NaTlBa2Br6 in R3 was studied in r2SCAN, where its cell volume per atom equals 40.0 Å^3/atom.
Within HISS, NaBaAgSnSe4 in I-4 is found to have a cell volume per atom of 29.1 Å^3/atom.
tetragonal Zn2SSe in P-4m2 (+0.8% (001) biaxial strain) was studied in LDA, where its cell volume per atom equals 20.1 Å^3/atom.
Within r2SCAN, tetragonal ZrNb2N3 in P4/nmm is found to have a cell volume per atom of 11.2 Å^3/atom.